We ran optB88-vdW//rev-vdW-DF2 on the reaction CH3NC* → CH2NC* + H* on Ru(0001) (remark: not checked against measurements) and found that its reaction energy at infinite separation of the adsorbed species is 0.06 eV.